DFT results

1. YFe2Ge2 in I4/mmm, at the lattice parameters of YPt2Ge2: MGGAC density of states N(E) averaged over approximately EF ± 0.2 eV 0.710 states/eV per atom, degree of spin polarisation around EF -55.67 %, largest single-site spin moment (m_max) 2.902 μ_B